Simulation summary

We ran PBE0-D3(BJ) on gaseous GaCl3(OH2) and found that its shortest Ga-Cl bond length (center to ligand) is 2.120 Å, its longest Ga-Cl bond length, centre to ligand is 2.142 Å, its Ga-L bond length (L bound through O) is 2.079 Å, its intrinsic atomic orbital partial charge on the central gallium is 0.82 e and its net atomic charge of the central gallium atom by Bader partitioning is 1.70 e.

We ran PBE0-D3(BJ) on gaseous GaCl2(OSiMe3) and found that its shortest Ga-Cl bond length (center to ligand) is 2.103 Å, its longest Ga-Cl bond length, centre to ligand is 2.117 Å, its Ga-L bond length (L bound through O) is 1.738 Å, its intrinsic atomic orbital partial charge on the central gallium is 0.98 e and its net atomic charge of the central gallium atom by Bader partitioning is 1.73 e.

When gaseous GaCl2(OH2)⁻ (singlet, in loosely held pieces, anion of: aquadichlorogallium) is calculated with ωB97X-D3(BJ), the shortest d(Ga–Cl) is 2.378 Å and the Ga–O separation is 4.389 Å.